Relaxed structures from a DFT study of Mg on Si's site next to Ti on Si's site in SiC (P63mc)

They can include metastable forms and reference structures, such as a clean host or a free molecule. Learned potentials proposed many of the starting structures, and made any amorphous part.

A periodic cell (C200MgSi198Ti, charge -1, net moment 1 μB), relaxed in DD-r2SCAN (15.1% exact exchange):
400
Lattice="15.3472 0 0 -7.6736 13.291 0 0 0 20.0951" pbc="T T T"
Si 6.139 0 0
Si 9.208 0 -0.001
Si -1.534 2.659 -0.002
Si 1.533 2.659 -0.002
Si 4.604 2.659 -0.001
Si 7.673 2.659 -0.001
Si 10.743 2.659 -0.002
Si -3.068 5.318 0
Si -0.001 5.318 -0.001
Si 3.068 5.318 0.001
Si 6.139 5.317 -0.001
Si 9.209 5.317 -0.001
Si -4.603 7.975 -0.001
Si -1.535 7.975 -0.001
Si 1.534 7.975 0
Si 4.603 7.975 -0.001
Si -3.069 10.632 -0.001
Si 0 10.632 0
Si 3.069 10.632 -0.001
C 0 0 1.88
C 3.068 -0.001 1.879
C 6.138 0 1.882
C 9.209 0 1.882
C 12.279 0 1.879
C -1.534 2.659 1.88
C 1.533 2.659 1.88
C 4.603 2.659 1.882
C 7.674 2.659 1.881
C 10.744 2.658 1.88
C -3.068 5.318 1.882
C 0 5.318 1.882
C 3.068 5.318 1.883
C 6.139 5.318 1.882
C 9.209 5.317 1.882
C -4.603 7.976 1.881
C -1.534 7.975 1.883
C 1.534 7.976 1.883
C 4.603 7.976 1.882
C 7.674 7.977 1.879
C -6.139 10.634 1.88
C -3.07 10.633 1.882
C 0 10.632 1.883
C 3.069 10.633 1.881
C 6.139 10.634 1.88
Si 0 1.772 2.51
Si 3.067 1.772 2.506
Si 6.14 1.774 2.51
Si 9.209 1.774 2.509
Si 12.28 1.772 2.507
Si -1.534 4.431 2.511
Si 1.534 4.43 2.51
Si 4.604 4.432 2.511
Si 7.673 4.431 2.512
Si 10.745 4.431 2.508
Si -3.069 7.089 2.512
Si 0 7.089 2.513
Si 3.069 7.089 2.512
Si 6.139 7.09 2.509
Si 9.209 7.091 2.508
Si -4.604 9.748 2.511
Si -1.535 9.747 2.512
Si 1.535 9.747 2.512
Si 4.604 9.748 2.509
Si 7.674 9.749 2.508
Si -6.14 12.405 2.509
Si -3.071 12.405 2.508
Si 0 12.405 2.51
Si 3.071 12.405 2.508
Si 6.139 12.405 2.509
C -0.001 1.771 4.397
C 3.063 1.77 4.39
C 6.139 1.774 4.396
C 9.21 1.774 4.395
C 12.283 1.77 4.392
C -1.534 4.43 4.4
C 1.533 4.429 4.397
C 4.605 4.433 4.398
C 7.674 4.433 4.399
C 10.748 4.43 4.392
C -3.069 7.09 4.401
C 0 7.089 4.402
C 3.069 7.09 4.4
C 6.14 7.094 4.395
C 9.21 7.094 4.392
C -4.604 9.749 4.399
C -1.535 9.748 4.402
C 1.535 9.748 4.402
C 4.605 9.75 4.396
C 7.674 9.752 4.395
C -6.14 12.405 4.398
C -3.074 12.405 4.395
C 0 12.406 4.397
C 3.073 12.404 4.394
C 6.14 12.405 4.398
Si -0.001 0 5.021
Si 3.066 0.001 5.019
Si 6.133 0.002 5.011
Si 9.214 0.001 5.01
Si 12.28 0.001 5.02
Si -1.534 2.657 5.021
Si 1.533 2.657 5.02
Si 4.596 2.656 5.011
Si 7.677 2.661 5.026
Si 10.75 2.656 5.015
Si -3.069 5.315 5.024
Si 0 5.316 5.023
Si 3.067 5.315 5.02
Si 6.141 5.323 5.023
Si 9.214 5.32 5.011
Si -4.604 7.976 5.022
Si -1.535 7.975 5.024
Si 1.535 7.975 5.025
Si 4.605 7.979 5.018
Si 7.675 7.98 5.015
Si -6.139 10.635 5.021
Si -3.071 10.635 5.021
Si 0 10.635 5.023
Si 3.071 10.635 5.02
Si 6.139 10.634 5.021
C 3.065 0 6.902
C 12.281 -0.001 6.903
C 15.346 -0.001 6.904
C -1.532 2.657 6.902
C 1.529 2.656 6.902
C 4.585 2.65 6.876
C 7.68 2.664 6.914
C 10.758 2.652 6.884
C -3.065 5.316 6.905
C -0.001 5.316 6.905
C 3.062 5.312 6.898
C 6.142 5.332 6.905
C 9.222 5.325 6.874
C -4.602 7.98 6.904
C -1.534 7.977 6.907
C 1.535 7.976 6.908
C 4.603 7.984 6.895
C 7.677 7.987 6.892
C -6.139 10.637 6.903
C -3.071 10.636 6.904
C 0 10.637 6.907
C 3.071 10.636 6.903
C 6.139 10.634 6.904
C -1.547 13.289 6.888
C 1.546 13.288 6.887
Si 1.531 0.886 7.535
Si 4.597 0.89 7.53
Si 7.674 0.873 7.492
Si 10.746 0.892 7.528
Si 13.813 0.887 7.535
Si -0.001 3.543 7.536
Si 3.064 3.541 7.536
Si 6.11 3.54 7.52
Si 12.283 3.542 7.539
Si 9.244 3.561 7.538
Si -1.534 6.203 7.537
Si 1.532 6.201 7.538
Si 4.586 6.213 7.525
Si 7.704 6.213 7.515
Si 10.748 6.205 7.538
Si -3.069 8.864 7.535
Si 0.001 8.863 7.537
Si 3.071 8.865 7.536
Si 6.141 8.86 7.531
Si 9.211 8.866 7.535
Si -4.606 11.522 7.535
Si -1.538 11.522 7.532
Si 1.538 11.522 7.531
Si 4.606 11.521 7.534
Si 7.673 11.52 7.535
C 7.671 0.635 9.337
C 5.962 3.531 9.318
C 9.389 3.634 9.346
C 1.525 0.883 9.426
C 4.579 0.874 9.424
C 10.752 0.892 9.421
C 13.815 0.885 9.425
C -0.002 3.545 9.426
C 3.024 3.537 9.425
C 12.321 3.543 9.428
C -1.529 6.209 9.425
C 1.51 6.206 9.427
C 10.788 6.235 9.426
C 4.483 6.274 9.381
C 7.8 6.265 9.367
C -3.062 8.871 9.425
C 0 8.867 9.426
C 3.06 8.881 9.426
C 6.141 8.861 9.422
C 9.221 8.884 9.425
C -4.608 11.521 9.425
C -1.544 11.508 9.424
C 1.543 11.51 9.423
C 4.607 11.521 9.425
C 7.672 11.52 9.425
Si 12.281 0.004 10.047
Si -1.523 2.658 10.049
Si 1.517 2.656 10.049
Si 4.566 2.658 10.044
Mg 7.694 2.692 10.046
Si 10.763 2.683 10.035
Si -3.056 5.317 10.045
Si -0.008 5.316 10.047
Si 3.043 5.314 10.041
Ti 6.139 5.313 9.992
Si 9.259 5.317 10.028
Si -4.595 7.987 10.047
Si -1.533 7.978 10.046
Si 1.533 7.978 10.045
Si 4.59 7.991 10.046
Si 7.692 7.984 10.04
Si -6.138 10.64 10.048
Si 0 10.636 10.048
Si 6.14 10.632 10.046
Si -4.618 13.287 10.049
Si 7.67 13.289 10.047
Si -3.079 10.633 10.051
Si 3.075 10.637 10.051
Si -1.577 13.28 10.066
Si 1.571 13.278 10.064
C 6.132 0.002 11.942
C 9.212 0.002 11.941
C 12.278 0 11.933
C -1.532 2.656 11.935
C 1.529 2.655 11.935
C 4.597 2.653 11.938
C 10.745 2.658 11.933
C -3.066 5.316 11.933
C -0.003 5.316 11.933
C 3.065 5.314 11.932
C 9.211 5.313 11.93
C -4.604 7.978 11.933
C -1.535 7.977 11.931
C 1.534 7.976 11.931
C 4.603 7.977 11.933
C 7.675 7.974 11.93
C -6.141 10.634 11.934
C -3.073 10.634 11.934
C 0 10.636 11.932
C 3.071 10.635 11.935
C 6.139 10.632 11.932
C -4.61 13.289 11.935
C 7.671 13.289 11.933
C 6.139 5.308 12.026
C 7.674 2.644 12.115
Si -0.002 1.771 12.564
Si 3.068 1.773 12.564
Si 6.149 1.784 12.587
Si 9.198 1.783 12.586
Si 12.273 1.776 12.559
Si -1.536 4.429 12.56
Si 1.533 4.429 12.56
Si 4.602 4.422 12.572
Si 7.679 4.406 12.59
Si 10.74 4.427 12.558
Si -3.07 7.087 12.557
Si 0 7.088 12.558
Si 3.07 7.085 12.558
Si 6.14 7.083 12.568
Si 9.208 7.079 12.556
Si -4.607 9.746 12.562
Si -1.536 9.749 12.559
Si 1.535 9.748 12.559
Si 4.604 9.745 12.562
Si 7.674 9.743 12.559
Si -6.142 12.404 12.563
Si -3.073 12.407 12.566
Si -0.001 12.411 12.562
Si 3.07 12.407 12.566
Si 6.137 12.404 12.56
C 0 7.089 14.45
C -0.001 1.77 14.454
C 3.063 1.769 14.456
C 6.118 1.762 14.484
C 9.229 1.76 14.483
C 12.281 1.771 14.453
C -1.535 4.43 14.452
C 1.532 4.429 14.453
C 4.596 4.423 14.468
C 7.681 4.443 14.489
C 10.744 4.429 14.456
C -3.069 7.089 14.45
C 3.069 7.087 14.452
C 6.137 7.098 14.463
C 9.209 7.089 14.452
C -4.605 9.747 14.452
C -1.535 9.748 14.45
C 1.534 9.747 14.451
C 4.603 9.747 14.453
C 7.673 9.747 14.451
C -6.141 12.404 14.453
C -3.073 12.402 14.456
C -0.001 12.408 14.455
C 3.071 12.402 14.455
C 6.138 12.404 14.451
Si 3.067 0 15.073
Si 6.133 0.001 15.082
Si 9.212 0 15.081
Si 12.278 0.001 15.071
Si 15.346 -0.001 15.071
Si -1.535 2.657 15.071
Si 1.533 2.657 15.072
Si 4.597 2.653 15.086
Si 7.675 2.655 15.065
Si 10.747 2.656 15.081
Si -0.001 5.316 15.07
Si 3.068 5.314 15.075
Si 6.14 5.318 15.074
Si 9.21 5.318 15.082
Si 12.276 5.315 15.07
Si -1.535 7.975 15.069
Si 1.535 7.974 15.069
Si 4.604 7.975 15.073
Si 7.674 7.975 15.073
Si 10.741 7.973 15.069
Si -3.071 10.632 15.071
Si -0.001 10.636 15.07
Si 3.069 10.632 15.071
Si 6.139 10.632 15.07
Si 9.207 10.632 15.071
C -0.001 0 16.956
C 3.068 -0.001 16.958
C 12.278 0 16.957
C -1.535 2.659 16.957
C 1.533 2.659 16.958
C 4.599 2.658 16.969
C 7.673 2.656 16.961
C 10.747 2.66 16.965
C -3.068 5.318 16.957
C -0.001 5.317 16.956
C 3.066 5.318 16.961
C 6.135 5.318 16.963
C 9.213 5.319 16.966
C -4.603 7.975 16.956
C -1.535 7.975 16.955
C 1.534 7.975 16.955
C 4.602 7.975 16.959
C 7.675 7.975 16.958
C -6.139 10.632 16.956
C -3.069 10.632 16.957
C -0.001 10.632 16.956
C 3.068 10.632 16.957
C 6.138 10.632 16.955
C -1.536 13.286 16.966
C 1.534 13.286 16.965
Si 1.534 0.886 17.583
Si 4.604 0.886 17.588
Si 7.673 0.886 17.586
Si 10.742 0.886 17.585
Si 13.812 0.887 17.583
Si -0.001 3.545 17.583
Si 3.068 3.546 17.588
Si 6.139 3.544 17.585
Si 9.207 3.544 17.585
Si 12.279 3.546 17.586
Si -1.535 6.203 17.583
Si 1.534 6.203 17.584
Si 4.603 6.202 17.586
Si 7.673 6.201 17.585
Si 10.745 6.203 17.587
Si -3.07 8.86 17.583
Si 0 8.861 17.582
Si 3.068 8.86 17.584
Si 6.138 8.86 17.583
Si 9.209 8.86 17.583
Si -4.604 11.518 17.583
Si -1.535 11.517 17.587
Si 1.534 11.517 17.587
Si 4.603 11.518 17.582
Si 7.673 11.518 17.582
C 1.534 0.886 19.473
C 4.603 0.885 19.477
C 7.673 0.885 19.477
C 10.743 0.886 19.475
C 13.812 0.887 19.473
C -0.001 3.546 19.473
C 3.067 3.546 19.477
C 6.138 3.545 19.476
C 9.209 3.545 19.476
C 12.279 3.546 19.476
C -1.534 6.204 19.473
C 1.533 6.204 19.475
C 4.603 6.203 19.476
C 7.673 6.203 19.475
C 10.745 6.204 19.476
C -3.069 8.861 19.473
C 0 8.861 19.473
C 3.068 8.861 19.474
C 6.138 8.861 19.473
C 9.209 8.861 19.473
C -4.604 11.518 19.473
C -1.535 11.517 19.476
C 1.534 11.517 19.476
C 4.604 11.518 19.472
C 7.673 11.519 19.472
Si 0 0 20.093
Si 3.069 0 20.093
Si 12.278 0 20.092
Si 7.674 7.975 20.093
Si -6.139 10.633 20.093
Si 6.138 10.633 20.092

A periodic cell (C200MgSi198Ti, charge -2), relaxed in DD-r2SCAN (15.1% exact exchange):
400
Lattice="15.3472 0 0 -7.6736 13.291 0 0 0 20.0951" pbc="T T T"
Si 0 0.001 0
Si 3.069 0 0
Si 6.139 0.001 0.001
Si 9.208 0.001 -0.001
Si 12.276 0.002 0
Si -1.537 2.659 0.001
Si 1.534 2.658 -0.001
Si 4.604 2.658 0
Si 7.674 2.659 0.001
Si 10.742 2.659 0
Si -3.07 5.316 0
Si -0.001 5.316 -0.001
Si 6.139 5.316 -0.001
Si 9.208 5.316 0
Si -4.605 7.974 0.001
Si -1.535 7.974 -0.001
Si 7.674 7.974 -0.001
Si -6.139 10.633 0
Si -3.07 10.633 0
C -0.001 0.001 1.881
C 3.069 0.001 1.881
C 6.139 0 1.882
C 9.208 0.001 1.882
C 12.275 0.001 1.881
C -1.537 2.66 1.882
C 1.534 2.66 1.88
C 4.604 2.659 1.882
C 7.674 2.659 1.884
C 10.742 2.659 1.884
C -3.07 5.316 1.883
C -0.001 5.317 1.88
C 3.069 5.318 1.879
C 6.139 5.317 1.881
C 9.208 5.316 1.884
C -4.605 7.974 1.883
C -1.534 7.973 1.88
C 1.535 7.975 1.88
C 4.603 7.974 1.879
C 7.673 7.974 1.881
C -6.14 10.633 1.881
C -3.07 10.633 1.882
C 0.001 10.633 1.879
C 3.068 10.633 1.88
C 6.137 10.632 1.879
Si -0.001 1.774 2.51
Si 3.069 1.772 2.514
Si 6.138 1.772 2.514
Si 9.207 1.772 2.515
Si 12.277 1.773 2.514
Si -1.535 4.431 2.513
Si 1.535 4.432 2.51
Si 4.603 4.431 2.511
Si 7.673 4.43 2.515
Si 10.742 4.431 2.515
Si -3.069 7.089 2.512
Si 0 7.089 2.511
Si 3.069 7.088 2.511
Si 6.137 7.088 2.511
Si 9.208 7.089 2.513
Si -4.606 9.748 2.513
Si -1.533 9.746 2.508
Si 1.534 9.747 2.511
Si 4.602 9.746 2.509
Si 7.672 9.747 2.51
Si -6.139 12.406 2.514
Si -3.071 12.407 2.514
Si 0 12.404 2.511
Si 3.068 12.405 2.512
Si 6.136 12.405 2.509
C -0.002 1.777 4.392
C 3.068 1.773 4.396
C 6.139 1.772 4.399
C 9.207 1.772 4.403
C 12.277 1.773 4.402
C -1.535 4.432 4.4
C 1.535 4.435 4.393
C 4.603 4.434 4.394
C 7.673 4.431 4.403
C 10.743 4.431 4.403
C -3.068 7.088 4.398
C 0.001 7.089 4.398
C 3.069 7.089 4.398
C 6.136 7.088 4.396
C 9.208 7.089 4.4
C -4.607 9.747 4.398
C -1.53 9.744 4.39
C 1.535 9.746 4.397
C 4.599 9.745 4.394
C 7.668 9.746 4.394
C -6.14 12.406 4.398
C -3.071 12.406 4.397
C 0.002 12.403 4.394
C 3.068 12.404 4.399
C 6.133 12.404 4.391
Si 3.068 0.003 5.041
Si 12.277 -0.001 5.025
Si 15.342 0.003 5.014
Si -1.533 2.659 5.027
Si 1.535 2.663 5.021
Si 4.601 2.661 5.023
Si 7.67 2.657 5.029
Si 10.742 2.658 5.027
Si -3.068 5.318 5.026
Si 0.002 5.317 5.024
Si 3.069 5.317 5.023
Si 6.136 5.317 5.025
Si 9.207 5.318 5.027
Si -4.602 7.976 5.022
Si -1.532 7.975 5.023
Si 1.535 7.974 5.023
Si 4.603 7.974 5.023
Si 7.669 7.975 5.02
Si -3.064 10.631 5.015
Si 0 10.632 5.022
Si 3.067 10.632 5.022
Si 6.132 10.632 5.016
Si 9.201 10.634 5.025
Si -1.534 13.287 5.023
Si 1.533 13.289 5.025
C 3.067 0.006 6.914
C 12.273 0 6.904
C 15.332 0.008 6.873
C -1.536 2.662 6.906
C 1.534 2.672 6.886
C 4.603 2.669 6.888
C 7.671 2.657 6.909
C 10.742 2.659 6.908
C -3.068 5.317 6.906
C 0.001 5.319 6.903
C 3.069 5.319 6.904
C 6.138 5.318 6.904
C 9.208 5.318 6.909
C -4.597 7.973 6.898
C -1.53 7.972 6.902
C 1.536 7.974 6.904
C 4.603 7.975 6.904
C 7.667 7.971 6.895
C -3.054 10.623 6.877
C 0.003 10.63 6.902
C 3.066 10.631 6.903
C 6.125 10.63 6.891
C 9.191 10.63 6.902
C -1.526 13.283 6.889
C 1.535 13.29 6.904
Si 1.508 0.9 7.548
Si 7.67 0.881 7.544
Si 10.74 0.885 7.538
Si 13.809 0.888 7.542
Si 0.004 3.546 7.542
Si 3.068 3.539 7.534
Si 6.132 3.544 7.543
Si 9.205 3.544 7.54
Si 12.279 3.545 7.539
Si -1.531 6.203 7.537
Si 1.536 6.201 7.536
Si 4.603 6.202 7.536
Si 7.669 6.203 7.538
Si 10.746 6.203 7.54
Si 9.209 8.845 7.529
Si -3.063 8.863 7.537
Si 0.002 8.86 7.536
Si 3.069 8.861 7.535
Si 6.138 8.864 7.532
Si -4.59 11.505 7.522
Si -1.537 11.519 7.534
Si 1.532 11.518 7.536
Si 4.598 11.519 7.536
Si 7.648 11.542 7.516
Si 4.624 0.897 7.553
C 1.356 0.987 9.35
C -4.52 11.352 9.317
C 7.708 0.882 9.43
C 10.736 0.888 9.426
C 13.756 0.908 9.429
C 4.772 0.979 9.355
C 3.068 3.543 9.421
C 9.208 3.546 9.427
C 12.272 3.549 9.426
C -0.017 3.581 9.429
C 6.15 3.574 9.429
C -1.531 6.202 9.426
C 1.537 6.205 9.426
C 4.603 6.205 9.426
C 7.664 6.193 9.427
C 10.755 6.184 9.428
C 9.207 8.724 9.382
C -3.039 8.828 9.426
C 0.009 8.857 9.426
C 3.07 8.86 9.426
C 6.136 8.863 9.423
C -1.513 11.515 9.423
C 1.536 11.517 9.425
C 4.575 11.519 9.426
C 7.548 11.6 9.363
Si -0.028 0.048 10.023
Mg 3.063 0.019 10.029
Si 6.141 0.019 10.03
Si 9.214 0.001 10.047
Si 12.261 0.005 10.046
Si 4.621 2.645 10.03
Si -1.54 2.668 10.043
Si 1.512 2.651 10.029
Si 7.669 2.656 10.041
Si 10.741 2.659 10.044
Si -3.064 5.312 10.046
Si -0.003 5.324 10.047
Si 3.07 5.306 10.043
Si 6.139 5.318 10.048
Si 9.208 5.316 10.044
Si -4.589 7.959 10.039
Si -1.523 7.964 10.047
Si 1.538 7.972 10.046
Si 4.605 7.975 10.044
Si 7.669 7.959 10.045
Ti -6.139 10.643 9.997
Si -3.05 10.612 10.038
Si 0.003 10.634 10.045
Si 3.06 10.632 10.047
Si 6.121 10.646 10.038
C -0.003 0.003 11.931
C 12.273 -0.001 11.934
C -1.536 2.661 11.933
C 1.534 2.659 11.931
C 4.603 2.658 11.932
C 7.673 2.658 11.932
C 10.742 2.659 11.931
C -3.067 5.316 11.933
C 0.002 5.32 11.935
C 3.07 5.316 11.931
C 6.137 5.319 11.935
C 9.208 5.318 11.931
C -4.6 7.974 11.933
C -1.528 7.973 11.935
C 1.537 7.974 11.933
C 4.605 7.975 11.932
C 7.672 7.974 11.935
C -3.062 10.631 11.936
C 0.004 10.631 11.934
C 3.068 10.631 11.934
C 6.138 10.634 11.931
C -1.534 13.289 11.932
C 1.537 13.289 11.934
C -6.134 10.636 12.036
C 3.068 -0.001 12.12
Si 0.006 1.769 12.555
Si 3.069 1.752 12.574
Si 6.13 1.767 12.554
Si 9.205 1.771 12.555
Si 12.28 1.772 12.555
Si -1.532 4.43 12.558
Si 1.536 4.421 12.554
Si 4.604 4.42 12.555
Si 7.672 4.429 12.555
Si 10.744 4.431 12.555
Si -3.067 7.09 12.558
Si 0.002 7.088 12.561
Si 3.071 7.085 12.556
Si 6.14 7.088 12.56
Si 9.211 7.093 12.556
Si 1.534 9.747 12.559
Si 4.607 9.749 12.557
Si -4.597 9.754 12.57
Si -1.536 9.75 12.559
Si 7.678 9.751 12.569
Si -6.122 12.422 12.591
Si -3.087 12.415 12.575
Si -0.008 12.408 12.555
Si 3.069 12.405 12.56
Si 6.146 12.411 12.555
C 10.743 4.431 14.45
C 0 1.773 14.456
C 3.07 1.796 14.48
C 6.137 1.771 14.454
C 9.208 1.772 14.45
C 12.277 1.773 14.451
C -1.534 4.431 14.452
C 1.534 4.434 14.452
C 4.606 4.433 14.452
C 7.674 4.43 14.45
C -3.067 7.088 14.452
C 0.002 7.089 14.454
C 3.07 7.089 14.45
C 6.138 7.088 14.453
C 9.209 7.09 14.452
C -4.594 9.744 14.47
C -1.53 9.743 14.455
C 1.536 9.746 14.452
C 4.603 9.747 14.451
C 7.663 9.74 14.466
C -6.16 12.404 14.494
C -3.05 12.393 14.481
C 0.003 12.404 14.452
C 3.069 12.404 14.453
C 6.135 12.405 14.453
Si 3.07 0.003 15.057
Si 9.207 -0.001 15.068
Si 12.278 -0.001 15.068
Si 15.344 0 15.082
Si -1.532 2.657 15.068
Si 1.537 2.661 15.076
Si 4.602 2.661 15.076
Si 7.67 2.656 15.067
Si 10.743 2.658 15.067
Si -3.068 5.317 15.068
Si 0.002 5.316 15.068
Si 3.07 5.315 15.067
Si 6.138 5.316 15.068
Si 9.208 5.318 15.067
Si -4.601 7.977 15.074
Si -1.533 7.975 15.07
Si 1.536 7.974 15.069
Si 4.604 7.975 15.068
Si 7.672 7.974 15.073
Si -3.062 10.633 15.082
Si 0 10.633 15.069
Si 3.069 10.633 15.069
Si 6.137 10.633 15.072
Si 9.205 10.634 15.073
Si -1.534 13.287 15.076
C 3.071 0.001 16.958
C 6.143 0.002 16.964
C 9.208 0.001 16.956
C 12.276 0.002 16.956
C 15.341 0.004 16.968
C -1.537 2.659 16.957
C 1.531 2.661 16.964
C 4.608 2.661 16.964
C 7.675 2.659 16.956
C 10.742 2.659 16.955
C -3.07 5.316 16.956
C -0.001 5.316 16.956
C 3.07 5.316 16.955
C 6.14 5.316 16.956
C 9.209 5.316 16.955
C -4.604 7.971 16.961
C -1.535 7.974 16.957
C 1.535 7.975 16.955
C 4.604 7.975 16.955
C 7.674 7.972 16.96
C -3.067 10.629 16.968
C 0.001 10.633 16.957
C 3.069 10.633 16.956
C 6.137 10.634 16.959
C 9.208 10.628 16.964
Si 1.536 0.886 17.583
Si 4.603 0.886 17.584
Si 7.674 0.887 17.585
Si 10.742 0.887 17.582
Si 13.811 0.888 17.587
Si -0.001 3.544 17.585
Si 3.07 3.543 17.584
Si 6.14 3.544 17.585
Si 9.208 3.544 17.582
Si 12.277 3.544 17.582
Si -1.535 6.202 17.582
Si 1.535 6.202 17.581
Si 4.605 6.202 17.581
Si 7.674 6.202 17.583
Si 10.743 6.202 17.584
Si -3.07 8.86 17.587
Si 0 8.861 17.582
Si 3.07 8.861 17.581
Si 6.14 8.861 17.582
Si 9.209 8.86 17.586
Si -4.604 11.521 17.583
Si -1.535 11.52 17.586
Si 1.534 11.52 17.582
Si 4.604 11.521 17.583
Si 7.674 11.52 17.585
C 1.534 0.887 19.475
C 4.605 0.887 19.476
C 7.675 0.888 19.476
C 10.742 0.888 19.473
C 13.81 0.888 19.477
C -0.002 3.545 19.475
C 3.069 3.545 19.474
C 6.14 3.545 19.476
C 9.208 3.545 19.474
C 12.276 3.545 19.473
C -1.536 6.202 19.473
C 1.534 6.203 19.472
C 4.605 6.202 19.472
C 7.674 6.202 19.474
C 10.742 6.201 19.475
C -3.07 8.859 19.477
C 0 8.861 19.472
C 3.069 8.861 19.472
C 6.139 8.86 19.473
C 9.208 8.859 19.477
C -4.605 11.519 19.476
C -1.534 11.519 19.476
C 1.535 11.52 19.472
C 4.603 11.52 19.473
C 7.673 11.519 19.475
Si 3.069 5.316 20.093
Si 1.534 7.975 20.093
Si 4.604 7.974 20.092
Si 0 10.633 20.093
Si 3.069 10.634 20.093
Si 6.138 10.633 20.093
